Calculated properties

## unimolecular decomposition of CrO2Cl2(g) to CrOCl2(g) and O(g)
ωB97M-V//ωB97X-D3(BJ) results
remark: not checked against measurements; unsure, as CCSD(T) disagrees; the double hybrid and the other functionals disagree
bond dissociation energy at 0 K: 3.36 eV

## gas-phase dissociation AlMe(NHMe) → Al(NHMe) + CH3
r2SCAN-D4//ωB97X-D3(BJ) results
remark: not checked against measurements
bond dissociation energy at 0 K: 1.80 eV

## Ni(C2H4)(CO)2 → Ni(C2H4)(CO) + CO (gas phase)
ωB97M-V//ωB97X-D3(BJ) results
remark: not checked against measurements
bond dissociation energy at 0 K: 1.49 eV

## AuCl(C2H4) → AuCl + C2H4 (gas phase)
PBE0-D3(BJ)//ωB97X-D3(BJ) results
remark: not checked against measurements
bond dissociation energy at 0 K: 2.17 eV

## Cr(OH)2 → Cr(OH) + OH (gas phase)
r2SCAN-D4//ωB97X-D3(BJ) results
remark: not checked against measurements
bond dissociation energy at 0 K: 4.04 eV

## gas-phase dissociation EtCpH → C6H7 (SMILES [CH2]C1=CC=CC1) + CH3, parent molecule: 1-ethylcyclopentadiene
B2GP-PLYP-D3(BJ)//ωB97X-D3(BJ) results
remark: not checked against measurements; spin-contaminated
bond dissociation energy at 0 K: 2.93 eV

## unimolecular decomposition of SbBr3(g) to SbBr2(g) and Br(g)
CCSD(T)//ωB97X-D3(BJ) results
remark: not checked against measurements
bond dissociation energy at 0 K: 2.71 eV

## TiF2(OH)2 → TiF2(OH) + OH (gas phase)
CCSD(T)//ωB97X-D3(BJ) results
remark: not checked against measurements
bond dissociation energy at 0 K: 4.61 eV

## the gas-phase dissociation SnHMe2 → SnHMe + CH3
B2GP-PLYP-D3(BJ)//ωB97X-D3(BJ) results
remark: not checked against measurements
bond dissociation energy at 0 K: 1.65 eV

## Fe(CO)3(PH3) → Fe(CO)2(PH3) + CO (gas phase)
ωB97M-V//ωB97X-D3(BJ) results
remark: not checked against measurements; a ground state's spin is unsure
bond dissociation energy at 0 K: 1.40 eV

## gas-phase dissociation Al(tBu) → Al + tBu
ωB97M-V//ωB97X-D3(BJ) results
remark: not checked against measurements
bond dissociation energy at 0 K: 2.51 eV

## the gas-phase dissociation TaI2 → TaI + I
CCSD(T)//ωB97X-D3(BJ) results
remark: not checked against measurements; includes a large, rough spin-orbit shift; a ground state's spin is unsure
bond dissociation energy at 0 K: 4.00 eV